Simulation summary

* non-crystalline Ga-Zn oxide of metal composition Ga:Zn = 1:2, Zn atom (bonded to 3 O and 1 H; to 3 O without the defect; 1.79 Å from the defect) at interstitial H (charge -1; as H on metal; nearest metals Zn at 1.7 Å, Zn at 1.8 Å, Zn at 1.9 Å, Zn at 2.6 Å and Zn at 3.3 Å): DFT (r2SCAN) (remark: such values missed their lab check; a learned potential made the glass; usually not the lowest form at this charge) electric quadrupole interaction constant C_Q(⁶⁷Zn) 22.0 MHz, EFG tensor asymmetry 0.49
* non-crystalline Ga-Zn oxide of metal composition Ga:Zn = 1:5, Zn atom (bonded to 4 O at 1.93 to 2.08 Å), quenched, defect-free, sample ID 7: HSE06 on r2SCAN geometries (remark: such values missed their lab check; a learned potential made the glass) electric quadrupole interaction constant C_Q(⁶⁷Zn) 28.6 MHz